Formula	Case	Functional	Remark	Fermi-referenced Mo 3d5/2 XPS binding energy calibrated to a single measured peak [eV]	Mo 3d5/2 BE shift from the substrate signal [eV]
bare Mo(110) surface	surface Mo atom (bonded to 10 Mo, and to N of the adsorbate; 0.1 Å above the adsorbate-free surface's top heavy atom) beside intact adsorbed aniline, areal coverage of 0.89 per square nanometer	PBEsol ΔSCF on r2SCAN+rVV10 geometries	its lab check passed, but had no case like this	227.84	-0.05